Simulation summary

## pristine β-Si3N4(0001), etch step CF3I(g) → CF2 (on 1 N) + F (on 1 Si) + I (on 1 Si) (CF3I breaking its C-I bond), 1.50 nm² cell
r²SCAN+rVV10 results
remark: not checked against measurements; the surface is metastable, as it has a lower form
activation barrier (from the adsorbed state): 1.47 eV
transition-state energy (relative to the separated reactants): 0.24 eV
reverse barrier: 5.38 eV

## isolated neutral Nb–Au atom pair, lowest electronic state found, relative to the separate atoms
scalar-relativistic ωB97M-V results
remark: not checked against measurements
interaction energy (1.4 Å apart): 40.52 eV
interaction energy (1.5 Å apart): 25.63 eV
interaction energy (1.6 Å apart): 16.00 eV
interaction energy (1.8 Å apart): 5.457 eV
interaction energy (2 Å apart): 0.708 eV
interaction energy (2.2 Å apart): -1.381 eV